Computed values

Q: What does HSE give for Cr on Si's site in diamond cubic Si in Fd-3m (charge -1, spin 3/2, about C3v symmetry, nucleus: Si with 4 Si at 2.32 to 2.36 Å, 3.8 Å from the atom with the most spin, mean of 3 alike) (remark: the isotropic part lacks core polarization)?
A: The ²⁹Si A-tensor principal component of least magnitude is -2.38 MHz, the ²⁹Si hyperfine parameter A2 (principal values ordered by magnitude) is -2.94 MHz and the ²⁹Si A-tensor eigenvalue of greatest magnitude is -3.28 MHz.

Task: estimate the HSE result for the Al–H complex (Al_Si–H_i) in 4H-SiC (4H polytype, charge -1, spin 1/2, on the quasi-cubic site of Si, about Cs symmetry, nucleus: Si with 4 C at 1.87 to 1.91 Å and 1 H at 1.94 Å, 1.94 Å from the atom with the most spin, mean of 2 alike) (remark: this charge is never the stable one; the isotropic part lacks core polarization).
Answer: ²⁹Si A-tensor principal component of least magnitude -29.7 MHz, ²⁹Si hyperfine parameter A2 (principal values ordered by magnitude) -31.1 MHz and ²⁹Si A-tensor eigenvalue of greatest magnitude -31.6 MHz

Task: estimate the HSE result for interstitial Si in zinc-blende SiGe in F-43m (an ordered alloy, charge +1, spin 1/2, about C1 symmetry, nucleus: Si with 4 Si at 2.34 to 2.41 Å and 1 Ge at 2.74 Å, part of the defect, 2.41 Å from the atom with the most spin) (remark: this charge is never the stable one; sensitive to the k-mesh; the isotropic part lacks core polarization).
Answer: ²⁹Si A-tensor principal component of least magnitude 3.26 MHz, ²⁹Si hyperfine parameter A2 (principal values ordered by magnitude) 6.32 MHz and ²⁹Si A-tensor eigenvalue of greatest magnitude 10.1 MHz

Q: What does HSE give for a Mg-on-Si substitution in β-Si3N4 (charge -1, spin 1/2, about Cs symmetry, nucleus: Si with 4 N at 1.72 to 1.74 Å, 1.74 Å from the atom with the most spin, mean of 2 alike) (remark: the isotropic part lacks core polarization)?
A: The ²⁹Si A-tensor principal component of least magnitude is 28.1 MHz, the ²⁹Si hyperfine parameter A2 (principal values ordered by magnitude) is 28.3 MHz and the ²⁹Si A-tensor eigenvalue of greatest magnitude is 29.2 MHz.

Task: estimate the HSE result for a Nb-on-Si substitution in quartz (SiO2) in #154 (charge 0, spin 1/2, about C2 symmetry, nucleus: Si with 4 O at 1.61 Å, 3.22 Å from the atom with the most spin, mean of 2 alike) (remark: the isotropic part lacks core polarization).
Answer: ²⁹Si A-tensor principal component of least magnitude -3.42 MHz, ²⁹Si hyperfine parameter A2 (principal values ordered by magnitude) -3.85 MHz and ²⁹Si A-tensor eigenvalue of greatest magnitude -6.06 MHz

Q: What does HSE give for the Si–vacancy complex (Si_Zn–Vac_Zn) in wurtzite ZnO in #186 (charge +1, spin 1/2, about C1 symmetry, nucleus: Si with 4 O at 1.62 to 1.67 Å, part of the defect, 5.28 Å from the atom with the most spin) (remark: the isotropic part lacks core polarization)?
A: The ²⁹Si A-tensor principal component of least magnitude is -0.10 MHz, the ²⁹Si hyperfine parameter A2 (principal values ordered by magnitude) is 0.17 MHz and the ²⁹Si A-tensor eigenvalue of greatest magnitude is 0.19 MHz.

Q: What does HSE give for a N antisite on the O site in Si2N2O in #36 (charge 0, spin 1/2, about Cs symmetry, nucleus: Si with 1 O at 1.62 Å and 3 N at 1.72 Å, 4.17 Å from the atom with the most spin, mean of 2 alike) (remark: the isotropic part lacks core polarization)?
A: The ²⁹Si A-tensor principal component of least magnitude is -3.76 MHz, the ²⁹Si hyperfine parameter A2 (principal values ordered by magnitude) is -3.95 MHz and the ²⁹Si A-tensor eigenvalue of greatest magnitude is -5.79 MHz.